First-principles data

Formula	Symmetry	Case	Functional	Remark	Result
Pt5Ni3Si8	Pm, monoclinic	-	optB88-vdW	-	N(E) within ~0.4 eV of E_F 0.272 states/eV per atom
Ga7P4As3	Cm, monoclinic	As_P⁰ defect (site 2 of 4), supercell size: 42 atoms	HSE06	-	calculated max. energy gap near E_F 1.966 eV; calculated energy separation between the highest filled and lowest empty states 1.966 eV
La2CuAl6Si4	R-3m, rhombohedral	Ca_La defect, 1 out of 8	PBEsol	-	N(E) within ~0.4 eV of E_F 0.282 states/eV per atom
Mg2SiO4	P-3m1	Co substituting for Mg (site 2 of 2), 1 in 12	r2SCAN+rVV10	-	net spin magnetisation per cell 3 μ_B; maximum site-projected spin moment 2.614 μ_B
LaRuSn	C2/m, monoclinic	-	PET-OMAD-S (machine-learned potential)	-	E_f -0.58 eV/atom
Na2Ge3P3	P-1	Te substituting for P (site 3 of 3), 1 in 18	optB88-vdW	-	calculated max. energy gap near E_F 1.046 eV; calculated energy separation between the highest filled and lowest empty states 0.000 eV
Ti4Ir2Co	R-3m, rhombohedral	-	r2SCAN	-	V/N 15.9 Å3/atom
ZrTi4Co	P4/mmm, tetragonal	-	EAM (force field)	doubtful: it relaxed to a cell whose proportions differ from the given one's by over 8%	c44 71.90 GPa; Poisson's ratio (Voigt–Reuss–Hill average) 0.359; longitudinal sound velocity v_l (polycrystalline) 5.314 km s⁻¹; transverse acoustic velocity v_T in polycrystalline form 2.494 km s⁻¹; Debye temperature derived from elastic moduli 322.4 K
MgScPtAu	F-43m, cubic	-	MS0	-	N(E) within ~0.2 eV of E_F 0.442 states/eV per atom; Fermi-surface average of v_F 8.788 10⁵ m/s
Cs2CdAsH	P21/m	-	PET-OMat-S (machine-learned potential)	without LO-TO splitting	highest Γ-point phonon frequency 1092 cm-1
Hf2Ti2Al3	Cmmm, orthorhombic	Al_Ti⁰ defect, 28-atom host supercell, chemical potentials taken from the elemental phases	PBEsol	-	formation enthalpy 0.66 eV
YHf3N4	P63/mmc, hexagonal	-	r2SCAN	-	N(E) within ~0.4 eV of E_F 0.275 states/eV per atom